DFT results

At the ωB97X-D3(BJ) level, the gas-phase ligand exchange TaH2I3 + SiH4 → TaH3I2 + SiH3I shows a Ta-I distance (reacting bond in the first reactant) of 2.60 Å, a Ta-I Mayer bond order (reacting bond in the first reactant) of 1.28, a Hirshfeld charge on the Ta in the first reactant of 0.38 e, a Si-H distance (reacting bond in the second reactant) of 1.48 Å, a Si-H Mayer bond order (reacting bond in the second reactant) of 0.96 and a Hirshfeld charge on the Si in the second reactant of 0.29 e.
According to ωB97X-D3(BJ), the Ta(CH3)4I···Al(CH3)2I product complex formed by gas-phase ligand exchange between Ta(CH3)3I2 and Al(CH3)3 (in the singlet electronic state) has a Ta-I distance (bond that the reaction breaks) of 2.92 Å, a Ta-I Mayer bond order (bond that the reaction breaks) of 0.61, a Al-C distance (bond that the reaction breaks) of 5.28 Å, a Al-C Mayer bond order (bond that the reaction breaks) of 0.00, a Ta-C distance (bond that the reaction forms) of 2.16 Å and a Ta-C Mayer bond order (bond that the reaction forms) of 1.09.